DFT results

Q: What does transition-state theory on rev-vdW-DF2//r2SCAN+rVV10 (no better than guessing on published processes) give for the initial uptake of MoCl5 after the inhibitor aniline (100 Pa; a layer with a one-molecule gap in each cell wherever it stays) on bare Mo(110) versus amorphous SiO2 with 4.1 F per nm² (p_precursor = 10 Pa) (remark: this method missed its lab check on sticking probabilities; first steps on ideal surfaces, not a film's selectivity; one patch of a glass that a learned potential made; the limits are for a further step that takes 1 s or no time; the slab has a lower form; this approach missed its lab check on selectivity; uptake on Mo(110) may be too high)?
A: The lower limit of log10 of the uptake rate on Mo(110) over that on fluorinated SiO2 (250 °C) is 11.5, the lower limit of log10 of the uptake rate on Mo(110) over that on fluorinated SiO2 (400 °C) is 10.1, the lower limit of log10 of the uptake rate on Mo(110) over that on fluorinated SiO2 (550 °C) is 9.1, the upper limit of log10 of the uptake rate on Mo(110) over that on fluorinated SiO2 (250 °C) is 15.2, the upper limit of log10 of the uptake rate on Mo(110) over that on fluorinated SiO2 (400 °C) is 15.8 and the upper limit of log10 of the uptake rate on Mo(110) over that on fluorinated SiO2 (550 °C) is 16.2.